Calculated properties

monoclinic VSb4 (#15) by DFT (LDA) -> density of electronic states g(E) within roughly 0.2 eV on either side of the Fermi level 0.636 states/eV per atom, highest spin magnetic moment among all atomic sites 0.000 Bohr magnetons
trigonal Ti4CAs2N (#164) by PET-OMAD-S (machine-learned potential) -> ΔEf -1.23 eV/atom
tetragonal Al2SiTe (#122), +0.75% shear strain between [001] and [100] by DFT-PBEsol (remark: without LO-TO splitting) -> highest optical phonon frequency at Γ 464 cm^-1
tetragonal Sr2Mn2OTe2F2 (#139), -0.5% uniaxial strain along [110] by DFT-HSE06 -> atomic volume 20.4 Å3/atom
orthorhombic Fr2CaTe2 (#72) by DFT-PBEsol (remark: without LO-TO splitting) -> highest optical phonon frequency at Γ 236 cm^-1
AlSb (P63/mmc), -2% biaxial strain in the (0001) plane by DFT-PBEsol -> strain perpendicular to the (0001) plane 2.637 %
triclinic BaAu2SiTe3Se (#1), +1.6% uniaxial strain along [100], other dimensions held by DFT-PBEsol -> lowest zone-center optical phonon frequency (negative if imaginary) 22.16 cm^-1
rhombohedral barium titanium sulfide (BaTiS3) (#167) by MACE-MPA-0 (machine-learned potential) -> lowest zone-center optical phonon frequency (negative if imaginary) -154.9 cm^-1
L10 PtPd (#123) by DFT-HSE06 -> calculated energy gap 0.00 eV
monoclinic AuP2 (#14) by r2SCAN+rVV10+SOC (remark: doubtful: it includes the strain energy of another functional's geometry) -> ΔEf -0.05 eV/atom
rhombohedral SbP3 (#146) by rSCAN -> calculated direct band gap 1.081 eV
tetragonal AgTlSiSe4 (#82) by DFT-r2SCAN -> atomic volume 26.5 Å3/atom
2H-tungsten disulphide by rev-vdW-DF2 -> lowest zone-center optical phonon frequency (negative if imaginary) 20.49 cm^-1
hexagonal BaZnOTe (#186) by DFT-r2SCAN -> electron effective mass m* 0.21 m_0
trigonal ordered ZnS0.5Te0.5 (#156), +1.2% biaxial strain in the (11-20) plane by PET-OMat-S (machine-learned potential) -> lowest zone-center optical phonon frequency (negative if imaginary) 27.85 cm^-1
monoclinic ordered MoS1.5Te0.5 (#6) by HSE06+D3(BJ) -> ΔEf -0.87 eV/atom